Computed values

1. 4H-SiC, Ru_C defect, neutral defect on a quasi-cubic C site of the 4H lattice: r2SCAN + T-matrix (remark: not checked against measurements) lowest phonon resonance frequency (sharp or broad resonance) in the scattering phase shifts 2.4 THz